crystal & functional & result \\
\hline
Bi2Te2S on HfS2 & r2SCAN+rVV10 with HSE06 band edges & conduction band offset E$_{c}$(Bi$_{2}$Te$_{2}$S) − E$_{c}$(HfS$_{2}$) -0.104 eV \\
Ru (0001) in contact with Al$_{2}$O$_{3}$ (01$\bar{1}$2) (corundum type) & r2SCAN+rVV10 & interfacial spacing d 2.06 Å \\
BaB$_{2}$Se$_{6}$ (001) grown on Sb$_{2}$S$_{3}$ (100) & r2SCAN+rVV10 & work of separation per unit area 0.222 J/m²; d$_{min}$ (film–substrate) 3.47 Å; interface dipole Δ -0.0336 eV \\
cubic GaN (110) grown on BaBiO$_{3}$ (111) & r2SCAN+rVV10 & work of separation per unit area 1.56 J/m²; d$_{min}$ (film–substrate) 1.89 Å; interface dipole Δ 1.34 eV \\